[r²SCAN+rVV10] amorphous Si2N2O, reaction Si-O + HCl → Si-Cl + H-O of one molecule with one Si-O bond, at one 1.63 Å bond picked for a low transition state and for a low product, with the attacked Si bonded to 3 O and 1 N, and the leaving O to 2 Si at an angle of 120° to the bond, at the transition state (remark: a learned potential made the glass; the attacked bond doesn't fully break): imaginary frequency ν‡ with the rest of the glass network frozen = 9 cm^-1, Si···O separation of the attacked centre and the leaving atom = 1.74 Å, Si···Cl separation of the attacked centre and the guest molecule's Cl = 2.84 Å, internuclear distance r from the transferred H to the Cl of the attacking molecule = 1.66 Å, interatomic distance between the departing O and the migrating H = 1.10 Å